{"formula": "MoNb₇N₈", "sg": "P2/m", "xc": "WC", "average volume per atom [Å3/atom]": 11}
{"formula": "Zr₂SiGe", "sg": "Pmmm", "xc": "DFT-PBE", "lowest zone-centre optic mode frequency (negative when imaginary) [cm-1]": 86.61}
{"formula": "AlB₄N₄P", "sg": "Cm", "xc": "HSE06@PBE", "calculated energy gap [eV]": 1.4}
{"formula": "Mg2SeTe", "sg": "R3m", "xc": "AM05", "lowest zone-centre optic mode frequency (negative when imaginary) [cm-1]": 46.02}
{"formula": "Hf₃Nb₃C₄", "sg": "P3m1", "case": "at 2.5 GPa", "xc": "optB88-vdW", "N(E) within ~0.2 eV of EF [states/eV per atom]": 0.507}
{"formula": "Ge5SiN8", "sg": "R-3m", "case": "-3.6% uniaxial strain along [1-100]", "xc": "rSCAN", "me* [m_0]": 0.36}
{"formula": "ZrPCl", "sg": "P3m1", "case": "(0001) plane strained biaxially by +1.6%", "xc": "GLLB-SC", "calculated lowest direct bandgap [eV]": 3.226}
{"formula": "Cd₂SbTaAs₄", "sg": "Pmm2", "case": "lattice parameters set to Zn₂SbTaAs₄ values", "xc": "DFT-r2SCAN", "remark": "doubtful", "N(E) within ~0.2 eV of EF [states/eV per atom]": 0.204}